How well do first-principles methods describe TaP2 (C2/m)?

### Density
| source | value | notes |
|---|---|---|
| DFT-r2SCAN | 8.44 g/cm³ | calculated |
| DFT-PBE | 8.361 g/cm³ | calculated |
| DFT-PBEsol | 8.631 g/cm³ | calculated |
| r²SCAN+rVV10 | 8.49 g/cm³ | calculated |
| lab | 8.41 g/cm³ | NbAs2 type |
| lab | 8.521 g/cm³ | X-ray |